With r2SCAN meta-GGA, we obtain for C on O's site with added H near the interface of amorphous SiO2 on amorphous InGaZnO4 (model 2) (3.7 Å into the amorphous InGaZnO4 from interface 1) (remark: one site in one model; includes a wider rearrangement of the stack; an unsure charge correction; the passivant doesn't stay bonded at the defect; its depth differs with its charge; not checked against measurements) a passivation reaction energy (negative if exothermic) exchanging atoms with H2 molecules (Fermi level at mid-gap of amorphous InGaZnO4) of -0.74 eV.

With r2SCAN on r2SCAN+rVV10 geometries, we obtain for a surface Ga atom (bonded to 3 N, and to C of the adsorbate; 0.1 Å above the adsorbate-free surface's top heavy atom) beside intact adsorbed AlMe3 on clean GaN(10$\bar{1}$0) (coverage = 1.01/nm2) (remark: partly dissociated, with a bond stretched by over 18%; at best metastable, as a reacted form is lower) a Bader charge of Ga (ground state) of 1.54 e and a Bader charge of Ga (with the core hole, counting its charge) of 1.84 e.

With rev-vdW-DF2, we obtain for the band of the O-H stretch of OH bonded to Si (2 modes per cell) at the reacting site before the step O-H* + Hf(NMe2)4 → O-Hf(NMe2)3* + HNMe2 on Si$_{0.5}$Ge$_{0.5}$(100) with every dimer's Si capped by OH and its Ge by H, the OH groups on alternate sides of the row (1.2 nm² surface cell) (remark: not checked against measurements; one random arrangement of the alloy) an infrared intensity (per cell, field normal to the surface) of 28 km/mol.

Calculations on the Zn$_\text{Ga}$–Si$_\text{Ga}$ complex in gallium arsenide (ground-state configuration in each charge state) with r2SCAN meta-GGA yield a lowest principal value of the elastic dipole (positive if it expands the crystal) (charge 0) of -2.1 eV, a middle principal value of the elastic dipole (positive if it expands the crystal) (charge 0) of -1.9 eV and a highest principal value of the elastic dipole (positive if it expands the crystal) (charge 0) of -1.9 eV.

With r2SCAN meta-GGA, we obtain for In at the Σ7 symmetric tilt grain boundary of bcc Mo with boundary plane (321) and tilt axis [$\bar{1}$11] (substitutional at the most compressed Mo site, one solute per 0.93 nm²) (remark: this method missed its lab check) a segregation energy from a substitutional site in bulk Mo (negative if bound) of -0.35 eV.

Calculations on Al(acac)Cl adsorbed on Al-terminated Ni2Al3(10-11) (acac: acetylacetonate) with r2SCAN+rVV10//rev-vdW-DF2 (remark: the same calculation in rev-vdW-DF2 missed its lab check) yield a formation energy (against Al(s), CH4(g), H2O(g), HCl(g) and H2(g)) of 0.51 eV.

With r2SCAN+rVV10, we obtain for the etch step H2O2(g) → H2O (near the surface, with no covalent bond to it) + O (on the site's neighbour Si and a further Si), with the surface's Si-Si and P-Si parted (the first reaction of H2O2 near the Si-Si back bond of (*Si)2(*SiH)SiH; doped with P; P in place of a subsurface Si, two bonds from the site) on Si(100)-(2×1), with one H on each dimer atom (1.18 nm² cell) (remark: a state is metallic, and so sensitive to the k-mesh) a zero-point correction to the activation barrier (from the adsorbed state) of -0.10 eV, a zero-point correction to the transition-state energy (relative to the separated reactants) of -0.06 eV and a zero-point correction to the adsorption energy before reaction of 0.04 eV.

Calculations on the reaction N2H4* → NH2NH* + H* on Ru(10-15) precovered with 5.9 C2H5 per nm² (1.35 nm² cell) with harmonic transition-state theory on rev-vdW-DF2 (remark: this method missed its lab check on clean surfaces' barriers; the layer has a lower arrangement that the search missed; the barrier may be too high, as the path starts above the reactants' lowest state; the search may have missed a lower arrangement of the layer; any barrier to entering the layer is left out) yield a log10 of the reaction probability per collision from the gas (300 °C, if the layer doesn't block it) of -1.5.

With r2SCAN meta-GGA, we obtain for a Zn atom (bonded to 4 O; 3.78 Å from the defect) at an O vacancy (charge 0; the missing O was bonded to 1 Ga and 3 Zn; nearest metals Zn at 1.4 Å, Zn at 1.8 Å, Zn at 1.8 Å, Ga at 3.2 Å and Zn at 3.2 Å) in non-crystalline Ga-Zn oxide of metal composition Ga:Zn = 1:2 (remark: such values missed their lab check; a learned potential made the glass; includes a lasting rearrangement of the glass) a quadrupole coupling C_Q of ⁶⁷Zn of 9.7 MHz and a field-gradient asymmetry η of 0.88.

Calculations on a Ga atom (bonded to 4 O; 3.71 Å from the defect) at an O vacancy holding two H (charge +2; as one H on metal and a hydroxyl; the missing O was bonded to 2 In and 1 Ga; nearest metals Ga at 1.8 Å, In at 2.3 Å, In at 2.9 Å, In at 3.7 Å and Ga at 3.7 Å) in amorphous In-Ga oxide (In:Ga = 1:1) with LAK on r2SCAN geometries (remark: such values missed their lab check; a learned potential made the glass; the sign means little, as η is near 1) yield a quadrupole coupling C_Q of ⁷¹Ga of 17.9 MHz.

With r2SCAN meta-GGA, we obtain for F on C's site next to Mg on Si's site in 4H-SiC (space group P63mc) (4H polytype, charge +1, Cs symmetry) (remark: may depend on the cell's size and k-points) a mean distance from Mg to 3 C neighbours (for the defect's Mg) of 2.057 Å, a bond length F-Si (the shortest at the defect) of 1.869 Å and a net spin moment of 0 μB.

With ωB97M-V//ωB97X-D3(BJ), we obtain for the gas-phase addition Nb((CH3)3CN)(N(CH3)2)3 + Si2H6 → Nb(SiH3NC(CH3)3)(N(CH3)2)3(SiH3) (remark: not checked against measurements) a reaction enthalpy at 298 K of -12.1 kJ/mol, a Gibbs energy of reaction at 100 °C and 1 bar of 62.0 kJ/mol, a Gibbs energy of reaction at 200 °C and 1 bar of 81.2 kJ/mol, a Gibbs energy of reaction at 300 °C and 1 bar of 100.1 kJ/mol and a Gibbs energy of reaction at 400 °C and 1 bar of 118.6 kJ/mol.

With PBE0-D3(BJ)/SMD//B3LYP-D4, we obtain for oxidative attack by peroxyacetic acid on the Si–H bond of SiH(OH)$_2$-H in aqueous medium (explicit solvation by 3 extra waters, 1 molar etchant, oxidation in more than one elementary step) (remark: this method missed its lab check) a Gibbs energy of the reactant complex relative to the separated reactants (25 °C) of 12.9 kJ/mol, a Gibbs energy of the first transition state relative to the separated reactants (Si-O forms and 3 H transfers, 25 °C) of 65.0 kJ/mol, a Gibbs energy of the first intermediate relative to the separated reactants (adduct, 25 °C) of 36.2 kJ/mol, a Gibbs energy of the second intermediate relative to the separated reactants (adduct, 25 °C) of 57.1 kJ/mol, a Gibbs energy of the third transition state relative to the separated reactants (H-O forms, Si-H breaks and O-O breaks, 25 °C) of 78.5 kJ/mol and a Gibbs energy of the product complex relative to the separated reactants (25 °C) of -439.2 kJ/mol.

Calculations on an O atom (bonded to 2 In and 1 Ga; 2.77 Å from the defect) at an O vacancy (charge 0; the missing O was bonded to 2 Ga; nearest metals Ga at 1.6 Å, Ga at 1.7 Å, Ga at 2.6 Å, In at 3.3 Å and In at 3.5 Å) in non-crystalline In-Ga oxide of metal composition In:Ga = 1:2 with LAK on r2SCAN geometries (remark: such values missed their lab check; a learned potential made the glass) yield a quadrupole coupling C_Q of ¹⁷O of 4.80 MHz.

Calculations on the V$_\text{O}$–Sc$_\text{Hf}$ complex in HZO (space group Pc, monoclinic) (O position, neighbour shell 2 Hf + 2 Zr averaging 2.19 Å, spin moment 0 μB at q = -1, 1 μB at q = -2) with HSE06 hybrid DFT (remark: the pair isn't bound at some charges; the host also self-traps holes; such values missed their lab check) yield an emission width at 0 K (hole capture at charge -2) of 0.49 eV.

With PBEsol on HSE06 geometries, we obtain for Se on C's site in C (space group Fd-3m) (charge -1, spin 1/2, about Cs symmetry, nucleus: Se with 4 C at 1.84 to 1.87 Å, part of the defect and with the most spin) (remark: this charge is never the stable one; probably depends on the cell's size; the isotropic part lacks core polarization; in a test radical the isotropic part was over 25% off the all-electron value) an isotropic ⁷⁷Se hyperfine coupling a of -36.6 MHz and an axial ⁷⁷Se hyperfine coupling b (A∥ = a + 2b) of 97.3 MHz.

With r2SCAN meta-GGA, we obtain for platinum silicide (space group Pnma, orthorhombic) (MnP-type cell with c > a > b, [001] shear loading on (010), otherwise stress-free) (remark: in r2SCAN the structure is unstable, or nearly so, even before it's strained) a shortest Si-Si distance (among the unstrained crystal's neighbours, at the highest stress) of 2.51 Å, a longest Si-Si distance (among the unstrained crystal's neighbours, at the highest stress) of 3.44 Å, a shortest Pt-Si distance (among the unstrained crystal's neighbours, at the highest stress) of 2.36 Å, a longest Pt-Si distance (among the unstrained crystal's neighbours, at the highest stress) of 3.04 Å, a shortest Pt-Pt distance (among the unstrained crystal's neighbours, at the highest stress) of 2.88 Å and a longest Pt-Pt distance (among the unstrained crystal's neighbours, at the highest stress) of 2.95 Å.

With r2SCAN meta-GGA, we obtain for an H atom (of a hydroxyl; nearest O at 0.984 and 1.82 Å; its O has Ga at 2.07 Å (which has 5 O), Ga at 2.23 Å (6 O), In at 2.26 Å (6 O)) at interstitial H (charge -1; as a hydroxyl; nearest metals Ga at 2.5 Å, In at 2.7 Å, Ga at 2.7 Å, In at 2.9 Å and Ga at 3.1 Å) in a-InGaZnO (In:Ga:Zn = 3:1:1) (remark: such values missed their lab check, which had only other elements; a learned potential made the glass; it may ionize in a larger cell; metals trap two of the electrons, and in HSE06 such forms are almost never as stable as charge +1; includes a lasting rearrangement of the glass) a quadrupole coupling C_Q of ²H of 0.235 MHz and a field-gradient asymmetry η of 0.02.

With r2SCAN-D4//ωB97X-D3(BJ), we obtain for gas-phase Cl2 activation by PtCl2(CO) through oxidative addition to yield PtCl4(CO) (remark: the same calculation in ωB97M-V missed its lab check on transition metals' reaction enthalpies) a reaction enthalpy at 298 K of -72.7 kJ/mol.

With r2SCAN meta-GGA, we obtain for Si substituting for Cu at the coincidence interface of Al-terminated θ-CuAl2(001) with Ti(0001) (one solute atom per 1.08 nm², matched at 3:15 surface cells, rotated by 15°, Ti strained by 0.1% and -3.6%) (remark: this method missed its lab check; an idealized interface, with no sites tried inside the Ti; the partner has distorted; the host has moments that may be an artifact; the interface was relaxed in a higher electronic state; the conductor would break within itself first; the fracture surfaces are metastable) a Rice-Wang change in the work of separation per solute atom (negative if embrittling) (solute on the CuAl2 fracture surface) of 1.20 eV and a change in the work of separation per area (solute on the CuAl2 fracture surface) of 0.18 J/m².

Calculations on vanadium (V, which isn't a vacancy) on Ge's site in rutile GeO2 (space group P42/mnm) (net spin 0 μB at charge +1 and 1 μB at charge 0) with HISS (remark: this method missed its lab check) yield a transition level above valence band (+1/0) of 0.82 eV and a transition level below conduction band (+1/0) of 4.22 eV.

With r2SCAN meta-GGA, we obtain for an O atom (bonded to 3 In and 1 Zn; 2.77 Å from the defect) at interstitial H (charge -1; as H on metal; nearest metals Zn at 1.6 Å, In at 1.9 Å, Zn at 2.2 Å, Zn at 3.1 Å and In at 3.2 Å) in non-crystalline In-Zn oxide of metal composition In:Zn = 1:5 (remark: such values missed their lab check; a learned potential made the glass; usually not the lowest form at this charge; includes a lasting rearrangement of the glass) a quadrupole coupling C_Q of ¹⁷O of -2.42 MHz and a field-gradient asymmetry η of 0.81.

With r2SCAN+rVV10, we obtain for a T-phase (P42/nmc) HfO$_2$ (101) film with 8 layers of metal ions and vacuum on both sides (4 adsorbed H$_2$O per face per 45 Å² surface unit cell, indices based on a 3.6 × 3.6 × 5.2 Å unit cell) (remark: not checked against measurements) an energy of the crystal that it was cut from relative to the bulk monoclinic (P21/c) phase of 127.8 meV per cation.

With HSE06 on r2SCAN geometries, we obtain for an In atom (bonded to 5 O and 1 H; to 5 O without the defect; 2.25 Å from the defect) at an O vacancy with one H 4.1 Å away (charge +1; as H on metal; the missing O was bonded to 2 Ga and 1 Zn; the metals nearest to the vacant site are Zn at 2.0 Å, Ga at 2.5 Å, Ga at 3.3 Å, In at 3.6 Å and In at 3.7 Å) in low-density amorphous structure of InGaZnO$_4$ at 4.75 grams per cubic centimetre (remark: such values missed their lab check, which had only other elements; a learned potential made the glass; includes a lasting rearrangement of the glass) a quadrupole coupling C_Q of ¹¹⁵In of 154 MHz.